Simulation summary

1. (100) TiPt8 surface in I4/mmm, No. 139, 8.3 Å slab: hybrid DFT (HSE06) work function 5.31 eV
2. Co4Pd3Pt2Ni4 in Cm, No. 8: DFT (PBEsol) volume 12.2 Å³/atom
3. (110) IrCoGe2 surface in Fm-3m, No. 225, 8.5 Å slab: optB86b-vdW+SOC density of states within about 0.2 eV of the Fermi level 0.693 states/eV per atom, largest spin moment on one atom 0.454 μB, largest orbital moment on one atom, in size 0.026 μB
4. Mg3Zn5O8 in R3m, Y substituting for Mg (site 3 of 3), 1 in 9: DFT (r2SCAN) lattice constant a 3.263 Å, lattice constant c 63.14 Å, mean distance from the doped site to its 4 nearest neighbours 2.133 Å, change in volume per atom 2.707 %
5. CoPdNi2 in R3m, No. 160: PET-OMat-S (machine-learned potential) formation energy 0.05 eV/atom
6. ZrW2CrMo2N6 in P312, No. 149: DFT (PBEsol) (remark: doubtful: the cell and its end members may not have kept one structure) energy of mixing from ZrW2Mo3N6 and ZrW2Cr3N6 in the P312 structure 13.37 meV/atom
7. WPdNi2Ge2 in P4mm, No. 99, neutral B interstitial defect (B_i), 24-atom supercell: r2SCAN+rVV10 density of states within about 0.4 eV of the Fermi level 0.597 states/eV per atom
8. MnFe5CoNi in Immm, No. 71, neutral Ni-on-Co antisite defect (NiCo), relative to the pure elements, supercell of 32 atoms: DFT (r2SCAN) formation energy 0.38 eV
9. Cr2TiO4 in Fddd, No. 70, neutral native O interstitial (O_i), relative to the pure elements, supercell of 28 atoms: DFT (r2SCAN) formation energy -2.25 eV
10. SrFeO2Cl in C2/m, No. 12: PBEsol+DMFT (remark: not the ground state) largest lasting moment of a d shell in the paramagnet 4.712 μB, largest instantaneous moment of a d shell 4.738 μB
11. ScIn6GaN8 in Pm, No. 6, neutral In monovacancy (VIn) (site 5 of 6), relative to the pure elements, supercell of 32 atoms: hybrid DFT (HSE06) formation energy 6.43 eV
12. NaLiPo in P4/nmm, No. 129, Cd substitutional on Li (CdLi), site fraction 1/8: hybrid DFT (HSE06) (remark: doubtful: it includes the strain energy of another functional's geometry) substitution energy 2.18 eV